Calculated properties

Compound & Space group & Case & Theory & Remark & Result \\
\hline
monoclinic zirconium(IV) oxide & - & Ar interstitial ($\mathrm{Ar_{i}}$) & r2SCAN & - & Q$_{Bader}$(Ar), q = +2 -0.04 e; Q$_{Bader}$(Ar), q = 0 -0.06 e; Q$_{Bader}$(Ar), q = -1 -0.10 e \\
B-Ta2O5 & C2/c & interstitial Ar & r2SCAN & this charge state isn't settled & Q$_{Bader}$(Ar), q = +4 0.01 e \\